{"compound": "MoO2Cl2* → MoO2Cl* + Cl* on the Si-terminated tetragonal MoSi2(112) surface with 6.5 CH3/nm² preadsorbed", "system": "periodic surface cell of 1.24 square nanometres", "method": "rev-vdW-DF2", "remark": "the layer has a lower arrangement that the search missed; the surface itself rearranges; the layer rearranges into a higher form than its reference, and a lower one may exist; may include a further rebuilding of the surface", "Mo–Cl distance in the transition state, breaking bond [angstrom]": 3.20, "rigid-slab imaginary frequency at the first-order saddle point, given as a positive number [cm⁻¹]": 45, "transition-state net Bader charge of the adsorbate [e]": -3.10, "ΔE_ZPE‡ for the forward reaction [eV]": -0.01}
{"compound": "the reaction AlH3Cl* + RuCl3* → RuHCl3* + AlH2Cl* on Al/Ru-terminated RuAl(110)", "method": "harmonic transition-state theory on rev-vdW-DF2", "remark": "this method missed its lab check on barriers; the path may rise further; only an estimate, as no saddle converged", "log10 of the forward rate constant in s⁻¹ at 200 °C, per site at unit coverages": 11.2, "log10 of the forward rate constant in s⁻¹ at 300 °C, per site at unit coverages": 11.5, "log10 of the forward rate constant in s⁻¹ at 400 °C, per site at unit coverages": 11.7, "common logarithm of the rate constant of the back reaction in s⁻¹ per site, at 300 °C and unit coverages": 0.6}
{"compound": "lithium fluoride", "space_group": "Fm-3m", "system": "stretched along [100], otherwise unconstrained", "method": "r2SCAN meta-GGA", "remark": "past the first instability in r2SCAN", "transverse strain along [010] at 10% tensile strain [%]": -2.0, "transverse strain along [010] at 12.5% tensile strain [%]": -2.4, "transverse strain along [010] at 15% tensile strain [%]": -2.7, "transverse strain along [010] at 17.5% tensile strain [%]": -3.0, "transverse strain along [010] at 20% tensile strain [%]": -3.2, "transverse strain along [010] at 22.5% tensile strain [%]": -3.4}
{"compound": "bare Co(0001)", "system": "C atom (bonded to H and 2 C, and to Co of the surface; one of 2 alike) of intact adsorbed RuCp2, coverage 1.19 per nm²", "method": "r2SCAN ΔSCF on r2SCAN+rVV10 geometries", "remark": "not checked against measurements; partly dissociated, with a bond stretched by over 18%; at best metastable, as a reacted form is lower", "work-function-corrected C 1s BE shift (adsorbate-free surface Φ added) relative to C bonded to H, 2 C and Ru in gas-phase Ru(C5H5)2 [eV]": -1.23, "initial-state part of the C 1s shift (relative to C bonded to H, 2 C and Ru in gaseous RuCp2, after adding the adsorbate-free surface's work function) [eV]": 1.55, "final-state (screening) part of the C 1s shift (relative to C bonded to H, 2 C and Ru in gaseous RuCp2, after adding the adsorbate-free surface's work function) [eV]": -2.78}
{"compound": "amorphous gallium-zinc oxide (1:2 Ga:Zn)", "system": "Zn atom (bonded to 4 O; 2.98 Å from the defect) at interstitial H (charge -1; as H on metal; nearest metals Zn at 1.7 Å, Ga at 1.8 Å, Ga at 2.7 Å, Zn at 2.8 Å and Zn at 3.0 Å)", "method": "r2SCAN meta-GGA", "remark": "not checked against measurements; a learned potential made the glass; usually not the lowest form at this charge; includes a lasting rearrangement of the glass; without the cell's charged background, about 0.2 eV higher per unit of positive charge; with the core hole its sign may differ", "initial-state Zn 1s core-level binding energy shift relative to the Zn average in the defect-free film [eV]": 0.01, "ΔEB(Zn 1s, initial state) with respect to the same site in the defect-free cell [eV]": 0.12}
{"compound": "MoO2Br2 on CO-precovered Mo(321) (7.2 CO/nm²)", "system": "periodic surface cell of 1.11 square nanometres", "method": "rev-vdW-DF2", "remark": "the layer rearranges into a higher form than its reference, and a lower one may exist; it may split as it lands", "d_min(Mo_ads-Mo_surf) [angstrom]": 2.60, "d_min(Br–Mo), adsorbate Br to surface Mo [angstrom]": 2.65, "d_min(O–Mo), adsorbate O to surface Mo [angstrom]": 2.02, "max. Mo-Br bond length (adsorbate) [angstrom]": 2.60, "max. Mo-O bond length (adsorbate) [angstrom]": 2.04}
{"compound": "V_O near the SiO2/Al0.25Ga0.75N interface on the polar faces of Al0.25Ga0.75N", "system": "SiO2/Al0.25Ga0.75N interface #2 (N-polar, (000-1)), 2.7 Å on the amorphous SiO2 side, bonded to 2 Si, EF at the valence-band top of Al0.25Ga0.75N, O2 molecules as reference", "method": "HISS", "remark": "one site in one model; not converged with the cell's size; not checked against measurements", "formation energy of the defect with charge q = +1 [eV]": 3.01}
{"compound": "thermal ALD of Ni on Ni(111) from Ni(CH2CHCH2)2, then O2, then H2", "system": "doses: 10 Pa for 2 s then 100 Pa for 10 s then 100 Pa for 10 s, with 5 s purges", "method": "a mean-field microkinetic model on optB88-vdW//rev-vdW-DF2 (worse than guessing on published processes)", "remark": "this model missed its lab check; the model has no sink for the precursor's carbon, so any that stays limits growth; self-limited growth", "net number of Ni atoms deposited per unit area per cycle at 100 °C [atoms/nm²]": 2.2, "net number of Ni atoms deposited per unit area per cycle at 200 °C [atoms/nm²]": 2.4}
{"compound": "Aurivillius-phase SBT", "space_group": "Cmc21", "system": "B_Ta center", "method": "r2SCAN meta-GGA", "N_unpaired (q = +3)": 1, "N_unpaired (q = +2)": 0.0, "N_unpaired (q = +1)": 1, "N_unpaired (q = 0)": 0.0, "N_unpaired (q = -2)": 0.0}
{"compound": "gaseous PtCl2(PMe3)", "system": "name: dichloro(trimethylphosphine)platinum", "method": "ωB97X-D3(BJ)", "Pt Hirshfeld charge [e]": 0.21, "least positive chlorine partial atomic charge (Hirshfeld) [e]": -0.33, "most positive stockholder (Hirshfeld) charge of any Cl atom [e]": -0.32, "Hirshfeld charge of the P(CH3)3 ligand [e]": 0.44}
{"compound": "interstitial H near the GeO2/Ge(111) interface", "system": "site in a-GeO2 at 1.2 Å from interface no. 1, coordinated by 1 O in the +1 state and by 1 O in the -1 state", "method": "HSE06 hybrid DFT", "remark": "one site in one model; the H stays a proton, with its electrons on the stack's own atoms; this method missed its lab check", "effective correlation energy U for defect charge q = 0 [eV]": -0.23}
{"compound": "surface decomposition of SiHBr3* to SiHBr2* + Br* on the Si termination of Mo5Si3(110)", "method": "rev-vdW-DF2", "remark": "not checked against measurements", "energy of reaction with all species adsorbed separately [eV]": -2.23}